Computed values

At the rVV10 level, a neutral Pb-on-Hg antisite in Pb2HgS2I2 in C2/m (35-atom cell, from the pure elements) shows an E_form of -0.18 eV.
According to PBEsol, the neutral point defect N_i in InGa6N7 in R3 (28-atom host supercell, chemical potentials taken from the elemental phases) has an E_form of 4.16 eV.